## LaBiO₄ (lanthanum bismuth oxide), (001)-cut slab, roughly 10 angstroms thick, using the ordered phase's crystallographic axes, outermost oxygen atoms replaced by sulfur
vdW-DF-cx results
calculated smallest direct gap: 0.288 eV

## rhombohedral ordered Cd₀.₂₅Hg₀.₇₅S₀.₅Te₀.₅(112̄0) surface (space group No. 160), film 4.4 angstroms in thickness
HSE06 results
calculated smallest direct gap: 2.145 eV

## orthorhombic ordered In₀.₅Ga₀.₅S₀.₅Se₀.₅(1 0 0) surface (space group No. 31), film 7.8 angstroms in thickness
LDA results
calculated smallest direct gap: 1.077 eV

## rhombohedral NbS₂H (space group No. 160), ultrathin sheet, N = 3 layers
r2SCAN+D3(BJ) results
calculated smallest direct gap: 2.326 eV

## trigonal ordered CaAuP₀.₅Sb₀.₅(112̄0) surface (space group No. 156), film 4.4 angstroms in thickness
PBEsol results
calculated smallest direct gap: 0.698 eV

## triclinic ZrS₂IBr (space group No. 2), ultrathin sheet, N = 2 layers
TM results
calculated smallest direct gap: 1.485 eV

## tetragonal Hg₂ZnTe₃ (mercury zinc telluride) (space group No. 119), (1 0 0) face, film 11.2 angstroms in thickness
r2SCAN+D3(BJ) results
calculated smallest direct gap: 0.945 eV

## Hf3S4Se2 (space group P31m), sheet, 4 layers
HSE06+D3 results
calculated smallest direct gap: 2.289 eV

## orthorhombic SrMgSi (strontium magnesium silicide) (space group No. 62)
r2SCAN+rVV10 results
calculated smallest direct gap: 0.267 eV

## YHOS (space group P21/m)
HISS results
calculated smallest direct gap: 4.759 eV

## rhombohedral SrCaNF(112̄0) surface (space group No. 160), film 7.2 angstroms in thickness
HSE06 results
calculated smallest direct gap: 1.426 eV

## trigonal Ba₂MgF₆ (barium magnesium fluoride) (space group No. 164)
HSE12+SOC results
calculated smallest direct gap: 10.33 eV
hole mass (harmonic mean over directions): 1.631 m_e